Calculated properties

## GaAl5N6 (#157), (11-20)-plane biaxial strain: -1%
PBE results
out-of-plane strain normal to (11-20): 0.608 %

## Al3As2Sb (#156)
r2SCAN results
lowest Γ-point phonon frequency excluding acoustic modes (imaginary reported as negative): 57.48 cm⁻¹

## ordered MgS0.5Se0.5 (#115), (001)-plane biaxial strain: -1%
GW (G₀W₀@LDA) results
calculated E_gap: 4.0 eV

## Nb2TiTaO8 (#8)
PET-OMat-S (machine-learned potential) results
B0: 161 GPa

## Mn2AuAl (#47), (001)-plane biaxial strain: +1.5%
PBEsol results
longest Au–neighbour distance in the first coordination sphere: 2.844 angstrom
out-of-plane strain normal to (001): -0.993 %

## Sn2SSe2Te (#156)
PBE results
calculated E_gap: 0.0 eV

## cubic Laves phase LuCo2 (#227)
PBE results
magnetic moment: 0.7 μB per atom

## Ta2NbAl9 (#69), uniaxially strained by +1.6% along [001]
PBEsol results
mean atomic volume: 16 A^3/atom